[r²SCAN+U] CuFeLa2O6 [I4/m, No. 87]: magnetic moment = 0.30 μB per atom
[r²SCAN+D3] NaBiO2 [C2/c]: magnetic moment = 0.00 μB per atom
[r²SCAN+rVV10] Cl4Na2Pd [Cmmm, No. 65]: magnetic moment = 0.00 μB per atom
[r2SCAN] Ga4Ge3O12 [C2/m, No. 12]: magnetic moment = 0.00 μB per atom